Simulation summary

NbFeNiRh in Pmmm; r²SCAN; net moment 0.5 μB per atom
ScTi2Co2 in I4/mmm; r²SCAN; reflectance (450 nm) 53 %; reflectance (550 nm) 53 %; reflectance (633 nm) 53 %; reflectance (650 nm) 53 %